Bi at a substitutional site (BiW) in tungsten (W) (space group Im-3m, cubic) was studied in RPBE + defect scattering theory (remark: spin-orbit coupling would change it), where its residual resistivity in the dilute limit equals 9.92 μΩ cm per at.%.

A freestanding (112) thin film (t = 0.68 nm) of niobium arsenide (NbAs) (space group I4_1md, tetragonal) (thickness: 6 atomic layers, surfaces: nonequivalent, top termination: Nb, temperature: 300 K, current direction: [11-1]) was studied in DFT-r2SCAN (remark: not checked against measurements; magnetic here, unlike the bulk, perhaps spuriously; functionals differ widely on its moments), where its ballistic conductance per width (Fermi level shifted by -0.2 eV) equals 2.01 G₀/nm, its ballistic conductance per width (Fermi level shifted by -0.1 eV) equals 1.39 G₀/nm, its ballistic conductance per width (Fermi level shifted by +0.1 eV) equals 1.28 G₀/nm and its ballistic conductance per width (Fermi level shifted by +0.2 eV) equals 2.06 G₀/nm.

Within CCSD(T)//ωB97X-D3(BJ), the gas-phase ion-pair dissociation e⁻ + C2F → CF⁺ + C⁻ + e⁻ (parent molecule: fluoroethynyl radical) (remark: not checked against measurements) is found to have a thermochemical threshold energy at 0 K of 12.93 eV.

An O atom (bonded to 2 In and 1 Ga; 1.81 Å from the defect) at interstitial H (charge +1; as a hydroxyl; nearest metals Zn at 2.3 Å, Zn at 2.6 Å, Zn at 2.6 Å, In at 2.7 Å and In at 2.8 Å) in amorphous In-Ga-Zn oxide (In:Ga:Zn = 1:1:2) was studied in LAK on r2SCAN geometries (remark: such values missed their lab check; a learned potential made the glass), where its quadrupole coupling C_Q of ¹⁷O equals 4.26 MHz.

Within PBE0-D3(BJ)//ωB97X-D3(BJ), the gas-phase ion-pair formation e⁻ + CoCl2(C2H4) → CoCl2⁻ + C2H4⁺ + e⁻ (remark: not checked against measurements) is found to have a thermochemical threshold energy at 0 K of 8.39 eV.

the gas-phase dissociative ionization e⁻ + GaMe(OH2) → GaMe⁺ + H2O + 2 e⁻ was studied in r2SCAN-D4//ωB97X-D3(BJ) (remark: not checked against measurements), where its thermochemical threshold energy at 0 K equals 7.96 eV.

A freestanding (111) thin film (t = 1.12 nm) of cobalt disilicide (CoSi2) (space group Fm-3m, cubic) (11 atomic planes thick, silicon outermost on each side, initially 1.53 Å from the silicon plane beneath, conduction along [10-1] at 300 K) was studied in RPBE on rescaled r2SCAN geometries (remark: not checked against measurements), where its ballistic conductance per width equals 10.1 G₀/nm, its ballistic conductance per cross-sectional area equals 0.686 ×10¹⁵ S/m², its ratio to the bulk's ballistic conductance per area equals 0.876 and its ratio to the bulk's conductivity (at the same constant relaxation time) equals 0.589.

Within transition-state theory with Eckart tunneling on CCSD(T)//ωB97X-D3(BJ), the reaction PtCl2(CO)2(g) + SiH4(g) → Pt(SiH3)Cl(CO)2(g) + HCl(g) (remark: not checked against measurements; its basis overbinds saddles with such heavy atoms, so the barrier is probably too low) is found to have a log10 of the rate constant in cm³ molecule⁻¹ s⁻¹ (100 °C, high-pressure limit) of -28.4, a log10 of the rate constant in cm³ molecule⁻¹ s⁻¹ (200 °C, high-pressure limit) of -25.1, a log10 of the rate constant in cm³ molecule⁻¹ s⁻¹ (300 °C, high-pressure limit) of -23.0 and a log10 of the rate constant in cm³ molecule⁻¹ s⁻¹ (400 °C, high-pressure limit) of -21.4.